compound; system; theory; remark; initial-state O 1s binding energy relative to the average for oxygen in the defect-free film [eV]; initial-state O 1s core-level binding energy shift relative to the same atom in the defect-free structure [eV]
amorphous InGaZnO₄; "O atom (bonded to 1 In, 2 Ga and 1 Zn; 2.85 Å from the defect) at interstitial H (charge +1; as a hydroxyl; nearest metals Zn at 2.3 Å, In at 2.5 Å, Zn at 2.6 Å, Ga at 2.6 Å and Zn at 2.8 Å)"; DFT-r2SCAN; "not checked against measurements; a learned potential made the glass; without the cell's charged background, about 0.2 eV higher per unit of positive charge; with the core hole its sign may differ"; 0.69; 0.03
amorphous In-Ga-Zn oxide (In:Ga:Zn = 1:1:2); "O atom (bonded to 3 In; 3.86 Å from the defect) at interstitial H (charge +1; as a hydroxyl; nearest metals Zn at 2.3 Å, In at 2.5 Å, Zn at 2.6 Å, In at 2.7 Å and Zn at 3.2 Å)"; DFT-r2SCAN; "not checked against measurements; a learned potential made the glass; without the cell's charged background, about 0.2 eV higher per unit of positive charge; with the core hole its sign may differ"; -0.61; -0.07